First-principles data

PBEsol+D3(BJ) gives SrCaMg$_{4}$ [No. 186] (remark: doubtful: it includes the strain energy of another functional's geometry) an enthalpy of mixing ΔH$_{mix}$ from the P63/mmc end members SrMg$_{2}$ and CaMg$_{2}$ of 1.998 meV/atom.